First-principles data

Formula, System, Functional, Remark, F absorption energy relative to gas-phase HF − ½ H₂ (negative = exothermic) [eV], Relative energy vs. surface F [eV]
atomic fluorine occupying a subsurface interstice of cobalt/silicon-terminated CoSi₂(110), "1.2 × 10¹⁴ F atoms/cm², most stable position in the 2.15–4.3 Å depth range", rev-vdW-DF2, this method missed its lab check on pure metals, 2.38, 3.58